Calculated properties

With r2SCAN+rVV10, we obtain for an m-Hf0.5Zr0.5O2 (-111) slab in vacuum (P21/c, 6 cation layers) (Hf/Zr alternating planes, non-passivated, 2 Nd_Hf and 1 V_O in each 44 Å² cell, dopants placed in the second cation layer) (remark: this method missed its lab check; includes a move of the O vacancy to the surface) a segregation energy from the film's middle (negative if favorable) of -0.462 eV per Nd.